| Formula | System | Theory | Remark | Energy relative to AbA Bc stacking [meV per unit cell] |
|---|---|---|---|---|
| parallel bilayer of boron phosphide on MoS2 in AbA Ca stacking | anion positions in capital letters, lowest plane first, strained to remove the lattice mismatch | HSE06-D3(BJ) on r2SCAN+rVV10 geometries | not checked against measurements; sensitive to the layer spacing, which this method didn't relax | 49.86 |